Calculated properties

| formula | case | functional | remark | energy of the segregated solute minus that of the solute on a substitutional site in bulk Rh [eV] |
|---|---|---|---|---|
| Ge at the Σ5 (210)[001] symmetric tilt grain boundary in fcc Rh | substituting for Rh 2.8 Å from the boundary plane, one solute atom per 0.81 nm² | DFT-r2SCAN | this method missed its lab check | -0.13 |